First-principles data

r²SCAN gives Zr₃La (P4/mmm) a σ_abs/V for a small spherical nanoparticle in water at λ = 400–700 nm of 15 μm²/μm³ and a σ_abs/V for a small spherical nanoparticle in water at λ = 700–1350 nm of 3.3 μm²/μm³. r²SCAN gives PdNbTiHf (P4mm) a σ_abs/V for a small spherical nanoparticle in water at λ = 400–700 nm of 16 μm²/μm³ and a σ_abs/V for a small spherical nanoparticle in water at λ = 700–1350 nm of 4.1 μm²/μm³.